First-principles data

r2SCAN predicts that a Zn atom (neighbours O at 1.91, 1.92, 1.96 and 1.97 Å; nearest metal Ga at 2.83 Å) in amorphous InGaZnO4 of low density (5.53 g/cm³) (defect-free, quenched sample 1) (remark: not checked against measurements; a learned potential made the glass) has an initial-state Zn 1s binding-energy shift (relative to its element's mean in the defect-free film) of -0.21 eV.